DFT results

Q: What does r2SCAN give for a chlorine-on-oxygen substitution (ClO) in Ba2Mn2As2O (C2/m, No. 12) (1 in 4)?
A: The unit-cell edge length a is 12.23 Å, the lattice parameter b is 4.236 Å, the c-axis lattice parameter is 7.585 Å, the average distance from the impurity site to the 2 nearest atoms is 2.488 Å and the change in cell volume per atom is 3.118 %.

Q: What does PBEsol give for a film with its surfaces parallel to the (10-10) planes of Nb2Co3Sn (about 9 Å thick (on the ordered crystal's own axes))?
A: The unit-cell edge length a is 4.977 Å, the lattice parameter b is 7.768 Å, the mean NN distance is 2.371 Å and the separation of the outermost nuclei along the surface normal is 7.364 Å.

Q: What does HSE06 give for Cs2InF5 (P4/mmm)?
A: The unit-cell edge length a is 6.777 Å and the c-axis lattice parameter is 4.260 Å.

Task: estimate the r2SCAN result for an aluminum-on-gold substitution (AlAu) in TiAu4 (I4/m, No. 87) (6.25% Al).
Answer: unit-cell edge length a 6.423 Å, c-axis lattice parameter 4.092 Å, average distance from the impurity site to the 12 nearest atoms 2.854 Å and change in cell volume per atom -0.450 %

Task: estimate the r2SCAN result for a sulfur-on-arsenic substitution (SAs) in In3AlAsSb3 (P3m1, No. 156) (1 in 4).
Answer: unit-cell edge length a 4.544 Å, c-axis lattice parameter 14.64 Å, average distance from the impurity site to the 4 nearest atoms 2.868 Å and change in cell volume per atom 1.232 %

Q: What does HSE06 give for a phosphorus-on-nitrogen substitution (P_N) (4-fold site) in Ca2VN3 (Cmc21, No. 36) (1 in 18)?
A: The unit-cell edge length a is 10.74 Å, the lattice parameter b is 6.374 Å, the c-axis lattice parameter is 5.412 Å, the average distance from the impurity site to the 2 nearest atoms is 2.315 Å and the change in cell volume per atom is 2.966 %.

Task: estimate the PBEsol result for B substituting for Zn (site 3 of 3) in Ag2CdZn3Ga2S8 (P1) (1 in 6).
Answer: unit-cell edge length a 6.336 Å, lattice parameter b 6.590 Å, c-axis lattice parameter 7.782 Å, average distance from the impurity site to the 4 nearest atoms 1.960 Å and change in cell volume per atom -2.002 %

Task: estimate the r2SCAN result for Ti4Co3 (P63/m).
Answer: unit-cell edge length a 7.236 Å, c-axis lattice parameter 4.194 Å, crystal density 6.432 g/cc, mean NN distance 2.366 Å and minimum distance between any two atoms 2.328 Å

Q: What does r2SCAN give for a phosphorus-on-selenium substitution (PSe) (6-fold site) in Ca6ZrSe8 (I4/mmm, No. 139) (1 in 16)?
A: The unit-cell edge length a is 8.318 Å, the c-axis lattice parameter is 11.78 Å, the average distance from the impurity site to the 6 nearest atoms is 2.905 Å and the change in cell volume per atom is -0.281 %.

Q: What does PBEsol give for a film with its surfaces parallel to the (100) planes of CaSn4Se6 (about 9 Å thick (on the ordered crystal's own axes))?
A: The unit-cell edge length a is 5.775 Å, the lattice parameter b is 17.55 Å, the mean NN distance is 2.773 Å and the separation of the outermost nuclei along the surface normal is 6.750 Å.

Q: What does r²SCAN+D3(BJ) give for TaCl3Br (Immm)?
A: The unit-cell edge length a is 6.860 Å, the lattice parameter b is 8.134 Å and the c-axis lattice parameter is 9.339 Å.

Task: estimate the HSE06+D3 result for ScSbSeTe2 (C2/m, No. 12).
Answer: unit-cell edge length a 20.32 Å, lattice parameter b 4.037 Å, c-axis lattice parameter 7.364 Å, crystal density 5.530 g/cc, mean NN distance 2.758 Å and interaxial angle β in the conventional cell 95.35 °

Q: What does r2SCAN give for a gallium-on-silver substitution (GaAg) in delafossite AgInO2 (R-3m, No. 166) (1 in 7)?
A: The unit-cell edge length a is 3.295 Å, the c-axis lattice parameter is 18.84 Å, the average distance from the impurity site to the 2 nearest atoms is 1.999 Å and the change in cell volume per atom is 0.090 %.

Q: What does PBEsol give for Er substituting for Si (site 1 of 2) in keatite (SiO2) (P43212) (1 in 12)?
A: The unit-cell edge length a is 7.451 Å, the c-axis lattice parameter is 9.496 Å, the average distance from the impurity site to the 4 nearest atoms is 2.065 Å and the change in cell volume per atom is 2.918 %.

Q: What does r2SCAN give for a sulfur-on-nitrogen substitution (SN) (site 2 of 5) in Ga2Al4N5As (Cm, No. 8) (1 in 10)?
A: The unit-cell edge length a is 19.07 Å, the lattice parameter b is 3.277 Å, the c-axis lattice parameter is 5.162 Å, the average distance from the impurity site to the 4 nearest atoms is 2.400 Å and the change in cell volume per atom is 9.098 %.

Task: estimate the r2SCAN result for ScNi2P2 (I4/mmm).
Answer: unit-cell edge length a 3.735 Å, c-axis lattice parameter 9.248 Å, crystal density 5.774 g/cc, mean NN distance 2.344 Å and minimum distance between any two atoms 2.204 Å

Task: estimate the r2SCAN result for a gallium-on-antimony substitution (GaSb) (8-fold site) in La3TiSb5 (P63/mcm, No. 193) (1 in 20).
Answer: unit-cell edge length a 9.564 Å, c-axis lattice parameter 6.335 Å, average distance from the impurity site to the 8 nearest atoms 3.321 Å and change in cell volume per atom -0.813 %

Task: estimate the r2SCAN result for Ag6InSb (P-6m2).
Answer: unit-cell edge length a 6.052 Å and c-axis lattice parameter 4.779 Å

Q: What does r2SCAN give for Ag2ZnSnS2Te2 (Fmm2)?
A: The unit-cell edge length a is 8.095 Å, the lattice parameter b is 8.628 Å and the c-axis lattice parameter is 12.50 Å.

Task: estimate the r²SCAN+rVV10 result for an iridium-on-sulfur substitution (IrS) in β-GaS (1 in 16).
Answer: unit-cell edge length a 3.613 Å, c-axis lattice parameter 14.56 Å, average distance from the impurity site to the 3 nearest atoms 2.380 Å and change in cell volume per atom -4.383 %

Q: What does r2SCAN give for an atomically thin sheet of Nb2Se3?
A: The unit-cell edge length a is 3.453 Å and the separation of the outermost nuclei along the surface normal is 6.805 Å.

Q: What does PBEsol give for RuCo6Zn (P4/mmm)?
A: The unit-cell edge length a is 3.527 Å, the c-axis lattice parameter is 6.983 Å, the crystal density is 9.941 g/cc, the mean NN distance is 2.474 Å and the average nearest-neighbor distance around Co (CN = 12) is 2.486 Å.

Task: estimate the r2SCAN result for a calcium-on-copper substitution (CaCu) in stannite Cu2CdSnS4 (12.5% Ca).
Answer: unit-cell edge length a 5.648 Å, c-axis lattice parameter 11.12 Å, average distance from the impurity site to the 4 nearest atoms 2.664 Å and change in cell volume per atom 4.583 %

Task: estimate the r2SCAN result for an arsenic-on-lithium substitution (AsLi) in lithium niobite (LiNbO2) (1 in 8).
Answer: unit-cell edge length a 2.914 Å, c-axis lattice parameter 11.14 Å, average distance from the impurity site to the 6 nearest atoms 2.397 Å and change in cell volume per atom 7.588 %